PBEsol run on USi2 [I41/amd], (100) surface, 7.7 Å film finished: average DOS within approximately ±0.2 eV of the Fermi level = 2.403 states/eV per atom
PBEsol run on In₃Pd₁₃ [Amm2, No. 38], neutral palladium vacancy (site 5 of 7), 32-atom host supercell finished: average DOS within approximately ±0.4 eV of the Fermi level = 0.841 states/eV per atom
r2SCAN run on WNbTa₄ (1 1 0) [P4/mmm, No. 123], 6.9 Å thick film finished: γ_surf = 2.66 J/m²
MS-B86bl run on CaPdAs2 [Cmcm], (001) surface, 6.9 Å film finished: average DOS within approximately ±0.2 eV of the Fermi level = 0.494 states/eV per atom